Simulation summary

Task: estimate the r2SCAN+rVV10 result for F2OSn2 [P21/m].
Answer: magnetic moment per atom 0.00 Bohr magnetons per atom

Task: estimate the r2SCAN+rVV10 result for As2CaPd2 [I4/mmm].
Answer: magnetic moment per atom 0.00 Bohr magnetons per atom